Computed values

r2SCAN+SOC predicts that the scheelite-type EuMoO4(001) surface (thickness t = 5.8 Å) (remark: doubtful: it includes the strain energy of another functional's geometry) has a surface energy σ of 0.59 J/m2.
HISS predicts that P incorporated on the N sublattice (P_{N}) (next to 5 Sc and 1 Ti) in N3Sc2Ti (space group I4/mmm) (substituted fraction x = 1/15) has a density of states within about 0.4 eV of the Fermi energy of 0.158 states/eV per atom.
HSE predicts that Ta substituting for Sc in ScNi2Al2 (space group P4/nmm) (1 in 8) has a density of states within about 0.4 eV of the Fermi energy of 0.474 states/eV per atom.
r²SCAN gives a neutral O vacancy (site 1 of 2) in LuSi2NbO8 (space group I-4) (60-atom cell, from the pure elements) a ΔE_f of 5.88 eV.
GGA-PBEsol gives the CoV11(001) surface (space group Immm) (thickness t = 18.4 Å) a density of states within about 0.2 eV of the Fermi energy of 1.283 states/eV per atom.
GGA-PBEsol gives AsGaIn6P2Sb4 (space group Cm) a volume per atom of 29.9 Å^3/atom.
HSE gives Bi2F8Fe (space group C2/m) an a of 9.987 Å, a b of 7.340 Å, a unit-cell parameter c of 4.774 Å, a density of 6.319 g cm⁻³, a mean nearest-neighbour distance of 2.106 Å and a ∠(a, c) of the conventional cell of 110.0 °.
HSE predicts that the (100) surface of Ag2Sn (space group I4/mmm) (5.5 Å film) has a theoretical band gap E_g of 0.00 eV.